Computed values

ZnSnO₃ (zinc metastannate) in R32, rhombohedral
functional: PBEsol
hole conductivity effective mass (directional harmonic mean): 1.638 m0
polycrystalline shear modulus in the Voigt-Reuss-Hill approximation: 56.45 GPa
aggregate Young's modulus Y (VRH): 152.5 GPa
C11: 273.6 GPa
C12: 153.5 GPa

MnTe in Cmcm, -3% uniaxial strain along [010]
functional: LDA
net magnetization: 0.0 μB/atom